Calculated properties

formula & symmetry & method & result \\
\hline
Na$_{2}$BeGeSe$_{2}$S$_{2}$ & C2 & r2SCAN & static dielectric constant ε$_{0}$ 8.9 \\
CaZn2O3 & P63mc & DD-r2SCANH & calculated bandgap energy 3.96 eV \\